ordered Sn0.5Ge0.25Si0.25 (010) (Pm), 14.8-Å-thick slab passivated with hydrogen; DFT-LDA; electron affinity: 3.80 eV
Cd2MgO3 (010) (Cc), t_film = 15.6 Å; DFT-LDA; electron affinity: 5.01 eV
YSiTe3, sheet; TASK; electron affinity: 4.12 eV
Mo3S2Se4, neutral vacant S site (Va(S)) (site 1 of 2) in a sheet, periodic cell with 27 atoms; DFT (PBEsol) (remark: doubtful); electron affinity: 4.25 eV
SrSnS2 (P21/m), (100) surface, 8.4 Å film; DFT (PBEsol); electron affinity: 3.17 eV
O5Si2Zn (001) (Cmcm), t_film = 14.6 Å; r2SCAN meta-GGA; electron affinity: 3.86 eV
Hg3SeTe4Zn2 (010) (Imm2), t_film = 8.9 Å; HISS; electron affinity: 3.90 eV
Ba2Cl2PTl (11-20) (P-6m2), t_film = 6.7 Å; DFT-LDA; electron affinity: 2.87 eV
Pt2Se8SnTi (Cm), nanosheet, 2-layer; rVV10; electron affinity: 5.12 eV
BiFSe2Sr (P4/nmm), nanosheet, 1-layer-thick film; HISS; electron affinity: 4.39 eV
F2MnS6 (C2/m), nanosheet, 1-layer-thick film; SOGGA (remark: not the ground state); electron affinity: 3.97 eV
Br2NbSe2 (C2/m), nanosheet, 2-layer; rVV10; electron affinity: 4.43 eV
Se2Sn (R-3m), nanosheet, 5-layer; r2SCAN+D3(BJ); electron affinity: 5.61 eV [measured: Se2Sn (P-3m1): electron affinity 5.18 eV (n-type)]
MoS3SeW (Pmn21), nanosheet, 3-layer; r2SCAN+rVV10 (remark: doubtful); electron affinity: 4.88 eV
VSCl (C2/m), sheet, 1 layer; HSE12s (remark: doubtful: this k-mesh is coarse for a metal); electron affinity: 4.53 eV
CdCu2S2SiTe2 (110) (Fmm2), t_film = 14.4 Å; HSEsol; electron affinity: 4.09 eV
ClF2NaSn (001) (P21/m), t_film = 7.7 Å; DFT-LDA; electron affinity: 2.66 eV
ordered Zr0.5Ti0.5O2 (001) (C2/m), t_film = 21.7 Å; HSE06 hybrid DFT; electron affinity: 3.13 eV
CdK2S4Sn (100) (I-4), t_film = 18.1 Å; HSE06 hybrid DFT; electron affinity: 3.53 eV
Ba2H2Se (10-11) (P-3m1), t_film = 17.3 Å; TPSS; electron affinity: 0.74 eV
Cl3HMn, nanosheet; r2SCAN meta-GGA; electron affinity: 3.55 eV
ClI2InPb, nanosheet; HSE06 hybrid DFT; electron affinity: 3.12 eV
Ga4N3P (R3m), (11-20) surface, 6.7 Å film; BEEF-vdW; electron affinity: 4.47 eV
KNO2 (001) (P21/c), t_film = 13.4 Å; HSE06 hybrid DFT; electron affinity: 1.68 eV